Computed values

formula	theory	remark	energy relative to the rutile phase [meV per atom]
fluorite-type MgF2	r2SCAN+D4	doubtful: it includes the strain energy of another functional's geometry	167.2